Computed values

At the r2SCAN+rVV10 level, the etch step (*NH)3SiF + HF(g) + HF(g) → (*NH)2SiF2 + *NH2 + HF(g) (HF breaking the Si-N back bond, with a second HF as the proton's relay; NH in place of three of the site's O neighbours) on SiO2(101) (α-cristobalite) with a surface hydroxyl density of 4.9 nm⁻² in the form of single silanols (surface area of 1.63 nm² per cell) (remark: a proton is already shared or passed in the adsorbed state) shows a ZPE correction to the coadsorption energy of the two reactant molecules before reaction of 0.17 eV. At the r2SCAN+rVV10 level, the etch step *Ta + *OH + HF(g) + H2O(g) → *Ta-F + H2O(g) + H2O(g) (HF turning OH into H2O, with H2O as the proton's relay) on amorphous Ta2O5 with 4.7 OH per nm² (at a site with one Ta that starts bonded to O at 1.88, O at 1.89, O at 1.90, O at 1.91 and O at 2.05 Å, 1.27 nm² cell) (remark: one patch of a glass that a learned potential made; the surface is metastable, as it has a lower form) shows a ZPE correction to the coadsorption energy of both molecules before reaction of 0.15 eV and a vibrational zero-point energy of the separated products relative to that of the separated reactants of 0.04 eV.